[RPA@r2SCAN] CdI2-type silicon disulfide: ΔE relative to I4/mcm = 73.24 meV per atom
[rSCAN] CoCrMn2 (Fm-3m) (remark: doubtful: the run may have ended in a false, metastable or unconverged electronic or spin state): N(E) within ~0.2 eV of EF = 1.140 states/eV per atom, mean Fermi velocity ⟨vF⟩ = 1.941 10⁵ m/s, DOS spin polarization near EF = 62.81 %, maximum atom-resolved spin moment = 3.390 Bohr magnetons
[DFT (r2SCAN)] AgBi (P63/mmc): mean Fermi velocity ⟨vF⟩ = 8.882 10⁵ m/s
[mBEEF] ordered Mo0.75W0.25Se2 (Pm) (remark: doubtful: it includes the strain energy of another functional's geometry): ΔE relative to the R3m configuration = 0.834 meV per atom
[DFT (PBEsol)] Ti3VMo4Pd4 (I4mm): computed Eg = 0.00 eV
[SOGGA11] AgAlPtTi (I-4m2), on the lattice of TiCoPtAl: N(E) within ~0.2 eV of EF = 0.380 states/eV per atom, mean Fermi velocity ⟨vF⟩ = 2.416 10⁵ m/s
[DFT (PBEsol)] Co5InS8 (C2/m): mass per unit volume = 5.314 g/cm^3, mean nearest-neighbour distance = 2.267 Å, a-axis length = 16.87 Å, lattice constant b = 3.322 Å, unit-cell parameter c = 7.663 Å, conventional unit cell angle β = 104.3 degrees
[DFT (PBEsol)] Ag7Co3 (C2/m): N(E) within ~0.2 eV of EF = 0.674 states/eV per atom, DOS spin polarization near EF = -59.03 %, maximum atom-resolved spin moment = 1.780 Bohr magnetons